* amorphous 10:1:1 indium-gallium-zinc oxide, O atom (neighbours In at 2.03 Å (which has 6 O), In at 2.04 Å (6 O), In at 2.05 Å (6 O); 3.25 Å from the defect) at interstitial H (charge -1; as H on metal; nearest metals In at 1.8 Å, In at 2.1 Å, Ga at 2.9 Å, In at 3.6 Å and In at 3.7 Å): r2SCAN (remark: such values missed their lab check; a learned potential made the glass; usually not the lowest form at this charge) C_Q(¹⁷O) 3.76 MHz, EFG asymmetry parameter η 0.76